We ran GGA-PBE on Co2MoVAs4 (space group P-6m2, no. 187) (using the Co2MoVP4 cell parameters) and found that its N(E) within ~0.2 eV of E_F is 0.406 states/eV per atom.

We ran GGA-PBEsol on SrTi2HfO6 (space group P4/mmm, no. 123) and found that its N(E) within ~0.2 eV of E_F is 0.448 states/eV per atom.

We ran GGA-PBE on HfCo2NiSi4 (space group Pm, no. 6) (using the HfCo2PdSi4 cell parameters) and found that its N(E) within ~0.2 eV of E_F is 0.495 states/eV per atom, its maximum local spin moment is 0.107 μB and its spin polarisation in the vicinity of the Fermi level is -6.24 %.

When Pt4CoAl3 (space group P3m1, no. 156) is calculated with r²SCAN, the N(E) within ~0.2 eV of E_F is 0.403 states/eV per atom, the spin polarisation in the vicinity of the Fermi level is -5.37 % and the maximum local spin moment is 1.611 μB.

We ran GGA-PBEsol on PtPdVSi (space group Pmc2_1, no. 26) and found that its N(E) within ~0.2 eV of E_F is 0.849 states/eV per atom, its spin polarisation in the vicinity of the Fermi level is 28.86 % and its maximum local spin moment is 0.969 μB.

When Al2Ir (space group P4/mmm, no. 123) is calculated with SCAN, the N(E) within ~0.2 eV of E_F is 0.301 states/eV per atom.

When In2NSb (space group Pmn2_1, no. 31) is calculated with r²SCAN (remark: doubtful), the N(E) within ~0.2 eV of E_F is 0.242 states/eV per atom.

When PdFeZn2 (space group P4/mmm, no. 123) is calculated with GGA-PBE, the N(E) within ~0.2 eV of E_F is 0.483 states/eV per atom, the mean carrier speed at the Fermi energy is 4.713 10⁵ m/s, the spin polarisation in the vicinity of the Fermi level is -46.74 % and the maximum local spin moment is 2.341 μB.

We ran GGA-PBEsol on rock-salt ScP (space group Fm-3m, no. 225) (at 16 GPa) and found that its N(E) within ~0.2 eV of E_F is 0.136 states/eV per atom.

When antifluorite Mg2Pb (+1.5% strain applied along the [001] axis) is calculated with GGA-PBE, the N(E) within ~0.2 eV of E_F is 0.107 states/eV per atom, the strain-induced change in total energy is 0.885 meV per atom and the uniaxial stress σ (positive in tension) is 0.664 GPa.

When a sheet of HfMoSe10 is calculated with GGA-PBEsol, the N(E) within ~0.2 eV of E_F is 0.385 states/eV per atom.

We ran optB86b-vdW on Rb2Sn2H5Br (space group P4/mmm, no. 123) (at 2 GPa) (remark: doubtful) and found that its N(E) within ~0.2 eV of E_F is 0.059 states/eV per atom.

When PbRuO3 (space group I4/mcm, no. 140) is calculated with revPBE, the N(E) within ~0.2 eV of E_F is 0.571 states/eV per atom, the spin polarisation in the vicinity of the Fermi level is -40.39 % and the maximum local spin moment is 0.967 μB.

When La2MnSnO6 (space group Fm-3m) (at 10 GPa) is calculated with r²SCAN+rVV10, the N(E) within ~0.2 eV of E_F is 0.239 states/eV per atom, the spin polarisation in the vicinity of the Fermi level is 44.48 % and the maximum local spin moment is 3.769 μB.

When Ag2CuAl2 (space group Immm, no. 71) (under biaxial strain of -0.5% in the (001) plane) is calculated with r²SCAN, the N(E) within ~0.2 eV of E_F is 0.284 states/eV per atom.

We ran GGA-PBE on Fe4PtNi3 (space group Cmmm) and found that its N(E) within ~0.2 eV of E_F is 0.626 states/eV per atom, its spin polarisation in the vicinity of the Fermi level is -46.07 % and its maximum local spin moment is 2.718 μB.

We ran LAK on D022-TiGa3 (space group I4/mmm, no. 139) (under biaxial strain of +0.8% in the (100) plane) and found that its N(E) within ~0.2 eV of E_F is 0.311 states/eV per atom and its mean carrier speed at the Fermi energy is 6.371 10⁵ m/s.

When TiZrCN (space group R3m, no. 160) is calculated with GGA-PBEsol, the N(E) within ~0.2 eV of E_F is 0.299 states/eV per atom and the mean carrier speed at the Fermi energy is 6.704 10⁵ m/s.

We ran GGA-PBEsol on TaVC2 (space group R-3m) and found that its N(E) within ~0.2 eV of E_F is 0.418 states/eV per atom and its mean carrier speed at the Fermi energy is 4.823 10⁵ m/s.

We ran GGA-PBEsol on HfW2O6 (space group C2, no. 5) (using the HfTi2O6 cell parameters) and found that its N(E) within ~0.2 eV of E_F is 0.484 states/eV per atom.

We ran PBE+rVV10L on sederholmite (NiSe) (under biaxial strain of -2% in the (0001) plane) and found that its N(E) within ~0.2 eV of E_F is 0.604 states/eV per atom.

We ran optB88-vdW on TiMoN2 (space group P-6m2, no. 187) (using the HfMoN2 cell parameters) and found that its N(E) within ~0.2 eV of E_F is 0.700 states/eV per atom and its mean carrier speed at the Fermi energy is 2.150 10⁵ m/s.

When HfTaSnS6 (space group P3m1, no. 156) (at 4 GPa) is calculated with PBE+D3(BJ), the N(E) within ~0.2 eV of E_F is 0.247 states/eV per atom.

When VCoB2 (space group I-4m2, no. 119) is calculated with GGA-PBE, the N(E) within ~0.2 eV of E_F is 0.495 states/eV per atom.